First-principles data

| Compound | Symmetry | Functional | Volume [Å³/atom] |
|---|---|---|---|
| Zr2BN | Cmcm | r2SCAN | 12.9 |